r2SCAN+rVV10 gives a single Zr adatom at an A step (with a square microfacet) of Cu(111) (remark: this method missed its lab check on barriers; the adatom is metastable, as it's lower once it enters or rearranges the surface; a lower route may have been missed) an Eex for descent of the step (from the upper edge) of 0.305 eV.